{"compound": "SrHg3Ti4O12", "space_group": "R-3", "system": "gap: HSE06, wavelength: 450, thickness: 500", "method": "r2SCAN meta-GGA", "calculated Kane energy of the transition across the least direct gap [eV]": 0.04}
{"compound": "KIn3Se3", "space_group": "Pnnm", "method": "r2SCAN meta-GGA", "calculated Kane energy of the transition across the least direct gap [eV]": 0.50}
{"compound": "tin(II) tungstate (SnWO4)", "space_group": "Pnna", "method": "r²SCAN+U", "calculated Kane energy of the transition across the least direct gap [eV]": 0.04, "calculated height of the onset of absorption above the band gap [eV]": 0.59, "birefringence at 589 nm": 0.477, "refractive index at 589 nm": 3.06}
{"compound": "GeSeS", "space_group": "Pmmn", "method": "r²SCAN+D4", "calculated Kane energy of the transition across the least direct gap [eV]": 0.39}
{"compound": "TaW2TcS8", "space_group": "Cmcm", "method": "r2SCAN meta-GGA", "calculated Kane energy of the transition across the least direct gap [eV]": 0.14}
{"compound": "Ga5AsTe4", "space_group": "R3m", "method": "r2SCAN meta-GGA", "calculated Kane energy of the transition across the least direct gap [eV]": 2.92}
{"compound": "InGaSe2", "space_group": "P63mc", "method": "r2SCAN meta-GGA", "calculated Kane energy of the transition across the least direct gap [eV]": 2.91}
{"compound": "dipotassium tritelluride (K2Te3)", "space_group": "Pnma", "method": "r²SCAN+rVV10", "calculated Kane energy of the transition across the least direct gap [eV]": 0.00}
{"compound": "BiScO4", "space_group": "I-4m2", "method": "r2SCAN meta-GGA", "calculated Kane energy of the transition across the least direct gap [eV]": 0.25}
{"compound": "Pb2ZnO3", "space_group": "Cmc21", "method": "r2SCAN meta-GGA", "calculated Kane energy of the transition across the least direct gap [eV]": 1.56}
{"compound": "Mg6NbO8", "space_group": "Cmme", "system": "gap: G0W0, wavelength: 589, thickness: 500", "method": "r2SCAN meta-GGA", "calculated Kane energy of the transition across the least direct gap [eV]": 0.00}
{"compound": "B-divanadium pentoxide", "space_group": "C2/c", "system": "gap: HSE06, wavelength: 248, thickness: 500", "method": "r²SCAN+U", "calculated Kane energy of the transition across the least direct gap [eV]": 0.09}
{"compound": "LaBiO4", "space_group": "Cmc21", "method": "r2SCAN meta-GGA", "calculated Kane energy of the transition across the least direct gap [eV]": 0.63}
{"compound": "K2MgTe2", "space_group": "Ibam", "method": "r²SCAN+rVV10", "calculated Kane energy of the transition across the least direct gap [eV]": 6.16}
{"compound": "KUS3", "space_group": "Pnma", "method": "r2SCAN meta-GGA", "calculated Kane energy of the transition across the least direct gap [eV]": 0.00}
{"compound": "InAlTe2I2", "space_group": "Pc", "method": "r²SCAN+rVV10", "calculated Kane energy of the transition across the least direct gap [eV]": 1.76}
{"compound": "CdSc2O4", "space_group": "Pnma", "method": "r2SCAN meta-GGA", "calculated Kane energy of the transition across the least direct gap [eV]": 0.03}
{"compound": "orthorhombic indium(II) sulfide", "method": "r²SCAN+rVV10", "calculated Kane energy of the transition across the least direct gap [eV]": 4.11}
{"compound": "Na4GaAlTa2O10", "space_group": "Pmc21", "system": "gap: HSE06, wavelength: 1550, thickness: 500", "method": "r2SCAN meta-GGA", "calculated Kane energy of the transition across the least direct gap [eV]": 0.00}
{"compound": "CaDy14ZrSe6S18", "space_group": "C2", "system": "gap: G0W0, wavelength: 589, thickness: 500", "method": "r2SCAN meta-GGA", "remark": "4f levels left out", "calculated Kane energy of the transition across the least direct gap [eV]": 0.00}
{"compound": "ilmenite-type CuVO3", "space_group": "R-3", "method": "r²SCAN+U", "calculated Kane energy of the transition across the least direct gap [eV]": 0.06, "calculated height of the onset of absorption above the band gap [eV]": 0.05, "birefringence at 589 nm": 0.002, "refractive index at 589 nm": 2.32}
{"compound": "Pb3LaTiNb3O14", "space_group": "P1", "method": "r2SCAN meta-GGA", "calculated Kane energy of the transition across the least direct gap [eV]": 0.01}
{"compound": "NaGaAs4", "space_group": "Pnma", "system": "gap: G0W0, wavelength: 589, thickness: 30", "method": "r²SCAN+rVV10", "calculated Kane energy of the transition across the least direct gap [eV]": 0.00}
{"compound": "BaCuO2", "space_group": "Cmcm", "method": "r²SCAN+U", "calculated Kane energy of the transition across the least direct gap [eV]": 0.04, "calculated height of the onset of absorption above the band gap [eV]": 0.07, "birefringence at 589 nm": 0.984, "refractive index at 589 nm": 2.13}
{"compound": "LiMg6Ga2AlTe9", "space_group": "P2/c", "method": "r²SCAN+rVV10", "calculated Kane energy of the transition across the least direct gap [eV]": 0.55}
{"compound": "K6(XeO6)(O2)", "space_group": "P-1", "method": "r2SCAN meta-GGA", "calculated Kane energy of the transition across the least direct gap [eV]": 0.00}
{"compound": "Li2Sr5Ca10Si4S18", "space_group": "R-3m", "method": "r²SCAN+rVV10", "calculated Kane energy of the transition across the least direct gap [eV]": 1.60}
{"compound": "Zr8O15", "space_group": "P1", "method": "r2SCAN meta-GGA", "calculated Kane energy of the transition across the least direct gap [eV]": 0.03}
{"compound": "MgH2Te2", "space_group": "P-3m1", "method": "r²SCAN+rVV10", "calculated Kane energy of the transition across the least direct gap [eV]": 0.00}
{"compound": "YZr2Pt2AuSb4", "space_group": "Cc", "method": "r2SCAN meta-GGA", "calculated Kane energy of the transition across the least direct gap [eV]": 0.00}
{"compound": "Ga3B17N18", "space_group": "Amm2", "method": "r2SCAN meta-GGA", "calculated Kane energy of the transition across the least direct gap [eV]": 0.23}
{"compound": "copper monoxide (CuO)", "space_group": "I41/acd", "method": "r²SCAN+U", "calculated Kane energy of the transition across the least direct gap [eV]": 0.00, "calculated height of the onset of absorption above the band gap [eV]": 0.20, "birefringence at 589 nm": 1.648, "refractive index at 589 nm": 4.35, "experimental value": "CuO (C2/c): refractive index 2.634 (at 589 nm); CuO (tenorite, C2/c): size of the birefringence 0.54 (single crystal)"}